At the r2SCAN on r2SCAN+rVV10 geometries level, an m-Hf0.5Zr0.5O2 (111) slab in vacuum (P21/c, 5 cation layers) (alternating Hf and Zr planes, 1 H2O adsorbed per 49 Å² cell on each surface) (remark: not checked against measurements; sensitive to the arrangement of H) shows an absolute vacuum-level difference between the two surfaces of 0.03 eV.
According to PBEsol on r2SCAN+rVV10 geometries, a freestanding (010)-oriented HfO2 thin film 6 cation layers thick, cut from the ferroelectric orthorhombic Pca2_1 phase (polar axis along c, 2 HF adsorbed on each surface per 26 Å² cell) (remark: not checked against measurements; sensitive to the arrangement of H) has an absolute vacuum-level difference between the two surfaces of 0.00 eV.
According to PBEsol on r2SCAN+rVV10 geometries, a free-standing (111) film of 5 cation layers cut from cubic (Fm-3m) ZrO2 (with 4 H2O taken up on each face per 45 Å² cell) (remark: not checked against measurements; the film left that phase as it relaxed, and what it became depends on the search; sensitive to the arrangement of H) has an absolute vacuum-level difference between the two surfaces of 0.00 eV.